Computed values

With DFT (r2SCAN), we obtain for protactinium uranium selenide (Pa2U2Se7) (space group #44) a n(Pa 6d) per atom summed over filled states of 2.4, a n(Pa 5f) per atom summed over filled states of 1.8, a protactinium 5f band centre (filled states only, Fermi level at zero) of -1.39 eV, a n(U 6d) per atom summed over filled states of 2.2, a n(U 5f) per atom summed over filled states of 3.1 and a uranium 5f band centre (filled states only, Fermi level at zero) of -0.57 eV. With DFT (r2SCAN), we obtain for La4RhSn8 (space group Pmm2) a total DOS at the Fermi energy calculated with SOC of 0.50 per eV per atom. With r2SCAN+rVV10, we obtain for wurtzite HgS an optical reflectivity R at 450 nm of 27 %, an optical reflectivity R at 550 nm of 25 %, an optical reflectivity R at 633 nm of 24 % and an optical reflectivity R at 650 nm of 24 %. With DFT (r2SCAN), we obtain for Sc2Pd4InSn (space group R-3m) a ρλ product along the least favorable axis of 15.3 ×10⁻¹⁶ Ω m².